Calculated properties

We ran optB86b-vdW on a substitutional P impurity at the Se site in MoSSe [P-6m2] (1 in 8) (remark: doubtful) and found that its net spin moment of the cell is 0.001 μB and its largest spin moment on one atom is 0.000 μB.
When a substitutional Al impurity at the Si site in titanium orthosilicate [F-43m] (1 in 4) is calculated with r2SCAN, the net spin moment of the cell is 1 μB and the largest spin moment on one atom is 0.097 μB.
We ran HSEsol on a neutral vacancy on the Sb sublattice (site 1 of 3) in BiSb3Te6 [Cm] (30-atom cell) (remark: doubtful) and found that its net spin moment of the cell is 0.493 μB and its largest spin moment on one atom is 0.038 μB.
When a substitutional Cu impurity at the Zn site (site 1 of 2) in zinc oxide [P6_3mc] (6.25% Cu) is calculated with PBE, the net spin moment of the cell is 1 μB and the largest spin moment on one atom is 0.566 μB.
We ran PBE on a neutral P vacancy in Al2NP [R3m] (28-atom cell) and found that its net spin moment of the cell is 0.986 μB and its largest spin moment on one atom is 0.105 μB.
When a substitutional N impurity at the O site (site 1 of 3) in tantalum pentoxide [Cmmm] (20% N) is calculated with WC, the net spin moment of the cell is 1 μB and the largest spin moment on one atom is 0.674 μB.
When a substitutional Sb impurity at the Si site in disilicon dinitride oxide [Cmc2_1] (1 in 12) is calculated with PBEsol, the net spin moment of the cell is 0.999 μB and the largest spin moment on one atom is 0.215 μB.
We ran PBE on a neutral Si vacancy (site 1 of 4) in Si6C5Ge [R3] (24-atom cell) (remark: doubtful: the moment doesn't fit the electron count, so bands are partly filled on this k-mesh) and found that its net spin moment of the cell is 1.453 μB and its largest spin moment on one atom is 0.109 μB.